{"formula": "O3-NaCoO2", "sg": "R-3m", "case": "ion: Na, by: vacancy", "xc": "the learned potential PET-MAD (on structures that it relaxed and DFT didn't)", "MLIP energy barrier for sodium migration via the vacancy mechanism [eV]": 0.85}
{"formula": "Na3VO4", "sg": "P-421c", "case": "ion: Na, by: vacancy", "xc": "the learned potential PET-MAD (on structures that it relaxed and DFT didn't)", "MLIP energy barrier for sodium migration via the vacancy mechanism [eV]": 0.14, "ML-potential V_Na diffusion barrier E_mig for transport in all three directions [eV]": 0.19}
{"formula": "monoclinic Na₃YCl₆", "case": "ion: Na, by: vacancy", "xc": "the learned potential PET-MAD (on structures that it relaxed and DFT didn't)", "MLIP energy barrier for sodium migration via the vacancy mechanism [eV]": 0.34, "ML-potential V_Na diffusion barrier E_mig for transport in all three directions [eV]": 0.37}